Computed values

Q: What does GFN1-xTB (tight binding) give for C [Fd-3m] (+2% biaxial strain in the (001) plane)?
A: The frequency of the lowest Γ-point optical mode (negative values denote imaginary frequencies) is 1277 cm⁻¹.

Task: estimate the PET-MAD-S 1.6 (machine-learned potential) result for Ga3AlN2P2 [Cm].
Answer: frequency of the lowest Γ-point optical mode (negative values denote imaginary frequencies) 101.1 cm⁻¹

Task: estimate the MACE-MPA-0 (machine-learned potential) result for Zn4As2Se [P-6m2].
Answer: frequency of the lowest Γ-point optical mode (negative values denote imaginary frequencies) -93.59 cm⁻¹

Q: What does PET-OMat-S (machine-learned potential) give for Zn2SeTe [P3m1] (-0.75% biaxial strain in the (11-20) plane)?
A: The frequency of the lowest Γ-point optical mode (negative values denote imaginary frequencies) is 41.88 cm⁻¹.

Q: What does r2SCAN+rVV10 give for TiSiO4 [P63mc]?
A: The frequency of the lowest Γ-point optical mode (negative values denote imaginary frequencies) is -42.50 cm⁻¹.

Q: What does PET-OMAD-S (machine-learned potential) give for AlB2-type niobium diboride (under biaxial strain of +2.4% in the (0001) plane)?
A: The frequency of the lowest Γ-point optical mode (negative values denote imaginary frequencies) is 398.5 cm⁻¹.

Q: What does GFN1-xTB (tight binding) give for Ge4Sn [I-4m2]?
A: The frequency of the lowest Γ-point optical mode (negative values denote imaginary frequencies) is 28.77 cm⁻¹.

Task: estimate the PET-OMat-S (machine-learned potential) result for NiCu5Al2 [R-3m].
Answer: frequency of the lowest Γ-point optical mode (negative values denote imaginary frequencies) 87.47 cm⁻¹

Q: What does PET-OMAD-S (machine-learned potential) give for strontium chloride [Pnnm]?
A: The frequency of the lowest Γ-point optical mode (negative values denote imaginary frequencies) is 46.25 cm⁻¹.

Q: What does BLYP give for rock-salt lithium chloride [Fm-3m] (uniaxial strain ∥ [111]: +1%)?
A: The frequency of the lowest Γ-point optical mode (negative values denote imaginary frequencies) is 110.2 cm⁻¹.

Q: What does SevenNet-0 (machine-learned potential) give for a sheet of HfW2S3Se3 (+1% biaxial strain in its plane)?
A: The frequency of the lowest Γ-point optical mode (negative values denote imaginary frequencies) is 51.25 cm⁻¹.

Q: What does PBEsol give for nitratine (sodium nitrate)?
A: The frequency of the lowest Γ-point optical mode (negative values denote imaginary frequencies) is 68.00 cm⁻¹.

Q: What does PBEsol give for Sn2SeTe [R-3m] (at 6 GPa)?
A: The frequency of the lowest Γ-point optical mode (negative values denote imaginary frequencies) is 83.71 cm⁻¹.

Q: What does PET-MAD-S 1.6 (machine-learned potential) give for Li2InAlTe4 [I-4]?
A: The frequency of the lowest Γ-point optical mode (negative values denote imaginary frequencies) is 48.88 cm⁻¹.

Task: estimate the SevenNet-0 (machine-learned potential) result for Ti2TaVSi4 [Pmm2] (remark: doubtful: it relaxed to a cell whose proportions differ from the given one's by over 8%).
Answer: frequency of the lowest Γ-point optical mode (negative values denote imaginary frequencies) 97.87 cm⁻¹

Task: estimate the PBE result for TiGe3O8 [C2/m] (on the lattice of TiSi3O8).
Answer: frequency of the lowest Γ-point optical mode (negative values denote imaginary frequencies) 121.9 cm⁻¹, relative permittivity εr (electronic contribution, averaged over directions) 4.799 and n_avg (long-wavelength limit, mean over directions) 2.191

Q: What does LDA give for Mg4SSe2Te [Amm2]?
A: The frequency of the lowest Γ-point optical mode (negative values denote imaginary frequencies) is 44.82 cm⁻¹, the relative permittivity εr (electronic contribution, averaged over directions) is 4.933 and the n_avg (long-wavelength limit, mean over directions) is 2.221.

Q: What does r2SCAN give for MgZnO2 [R-3m] (uniaxial strain ∥ [11-20]: +1.5%)?
A: The frequency of the lowest Γ-point optical mode (negative values denote imaginary frequencies) is 108.4 cm⁻¹, the relative permittivity εr (electronic contribution, averaged over directions) is 3.773 and the n_avg (long-wavelength limit, mean over directions) is 1.942.

Task: estimate the PBE result for NaAuSe [P4/nmm].
Answer: frequency of the lowest Γ-point optical mode (negative values denote imaginary frequencies) -85.51 cm⁻¹

Q: What does PBE+D3(BJ) give for CdI2-type hafnium diselenide ([11-20], [0001] shear strain component = +0.75%)?
A: The frequency of the lowest Γ-point optical mode (negative values denote imaginary frequencies) is 96.77 cm⁻¹.

Task: estimate the PBE result for Cs2MoNaF6 [Fm-3m] (under biaxial strain of +2.4% in the (111) plane).
Answer: frequency of the lowest Γ-point optical mode (negative values denote imaginary frequencies) 60.75 cm⁻¹

Task: estimate the PBE result for ScInN2 [R-3m] (under biaxial strain of -2% in the (10-10) plane).
Answer: frequency of the lowest Γ-point optical mode (negative values denote imaginary frequencies) 130.7 cm⁻¹

Q: What does PET-OMat-S+D3(BJ) (machine-learned potential) give for In3PAs2 [P6_3mc]?
A: The frequency of the lowest Γ-point optical mode (negative values denote imaginary frequencies) is 27.25 cm⁻¹.

Q: What does PET-OMat-S (machine-learned potential) give for zinc arsenide [P4_2/nmc] (lattice parameters set to Zn3P2 values)?
A: The frequency of the lowest Γ-point optical mode (negative values denote imaginary frequencies) is -34.32 cm⁻¹.